crystal; system; method; remark; result
4H-SiC; nearest-neighbor C_Si–C_i pair, 4H polytype, charge +2, on the Si site with 4 C at 1.88 to 1.89 Å; r2SCAN; such values missed their lab check; "initial-state C 1s binding-energy shift from the perfect crystal (mean over 2 atoms 0.7 Å from the defect's centre) 4.24 eV; initial-state C 1s binding-energy shift from the perfect crystal (mean over 4 atoms 1.8 Å from the defect's centre) 2.13 eV; initial-state C 1s binding-energy shift from the perfect crystal (one atom 3.2 Å from the defect's centre) 0.76 eV; initial-state C 1s binding-energy shift from the perfect crystal (one atom 3.7 Å from the defect's centre) 0.62 eV"
Mo(CO)(NO)(ads) → Mo(NO)(ads) + CO(ads) on Mo(111); -; rev-vdW-DF2; -; "Mo-C distance in the transition state (breaking bond) 2.74 Å; magnitude of the transition state's imaginary frequency (rigid slab) 12 cm-1; net Bader charge on the adsorbate in the transition state -1.88 e; zero-point correction to the forward barrier -0.02 eV"
a-InGaZnO4 (cooling rate 270 K/ps); "In atom (bonded to 6 O; to 5 O without the defect; 2.87 Å from the defect) at interstitial H (charge -1; as a hydroxyl; nearest metals Ga at 2.5 Å, Zn at 2.6 Å, Zn at 2.7 Å, In at 2.7 Å and Zn at 2.8 Å)"; r2SCAN; "such values missed their lab check, which had only other elements; a learned potential made the glass; it may ionize in a larger cell; metals trap two of the electrons, and in HSE06 such forms are almost never as stable as charge +1; includes a lasting rearrangement of the glass"; "quadrupole coupling C_Q of ¹¹⁵In 267 MHz; field-gradient asymmetry η 0.51"
hydroxylated monoclinic HfO2(-111) with 2.3 terminal and 2.3 bridging OH/nm²; reaction Mo(CO)6 → Mo(CO)5* + CO (neutral ligand's displacement), 1.31 nm² cell; rev-vdW-DF2//r2SCAN+rVV10; "not checked against measurements; the barrier may be largely the molecule's release from another site"; "transition-state energy (relative to the separated reactants) 0.53 eV; reverse barrier (from the adsorbed products) 0.65 eV"
ZrCp(NMe2)3 adsorbed on Ru(0001), with a full layer of H in fcc hollows; coverage 0.99 per nm², intact; r2SCAN+rVV10; at best metastable, as a reacted form is lower in r2SCAN+rVV10; "shortest nonbonded distance from adsorbate H to surface Ru 2.90 Å; largest change in Zr-C bond length on adsorption -0.059 Å; largest change in Zr-N bond length on adsorption 0.040 Å; largest change in C-H bond length on adsorption -0.012 Å"
L12 Al3Lu; -; PBEsol + Boltzmann transport; the same calculation in r2SCAN missed its lab check; "electron mean free path at 295 K, as ρλ over the phonon-limited resistivity 17.1 nm; current-weighted electron mean free path at 295 K 18.6 nm"
the reaction BBB* → B2* + B* on Al-terminated Al3Ti(110); -; rev-vdW-DF2; "not checked against measurements; the surface itself rearranges"; reaction energy (each species adsorbed separately) 0.72 eV
NiCp2 adsorbed on bare Ge(100), with buckled dimers (p(2×2)); coverage 0.78 per nm², intact; r2SCAN+rVV10; "this method missed its lab check; partly dissociated, with a bond stretched by over 18%"; adsorption energy (negative if bound) -2.05 eV
a single Ru adatom on monolayer 1T-PtSe2; unreacted with the surface; HSE06+D3(BJ)//r2SCAN+rVV10; the same calculation in r2SCAN+rVV10 missed its lab check; binding energy against the free atom (positive if bound) 2.72 eV
α-PbO2-type TiO2 with 1 Er for Ti and 1 F for O in 8 formula units; lowest arrangement found, stress-free; LDA; "the same calculation in r2SCAN+rVV10 missed its lab check; these methods wrongly put other TiO2 phases below rutile; the α-PbO2-type cell's phonons weren't tested"; energy relative to the rutile phase -48.3 meV per formula unit
gaseous CuCl(PH3); name: chloro(phosphine)copper; ωB97M-V without VV10//ωB97X-D3(BJ); not checked against measurements; mean static electronic polarizability 9.84 Å³
amorphous SiO2 surface with 4.1 OH groups per nm²; band of the C-H stretch of CH3 bonded to N (one mode per cell) at the reacting site after the step O-H* + SiMe3(NMe2) → O-SiMe2(NMe2)* + CH4, 1.5 nm² cell; PBEsol; "not checked against measurements; one small patch, and a learned potential made the glass; the product may have lower forms"; infrared intensity (per cell, field normal to the surface) 0.0 km/mol